{"formula": "anatase titanium(IV) oxide", "sg": "I41/amd", "experiment": "formation enthalpy = -938.7 kJ/mol, or -3.243 eV/atom (anatase, 298 K)", "xc": "r²SCAN", "heat of formation [eV atom⁻¹]": -3.3}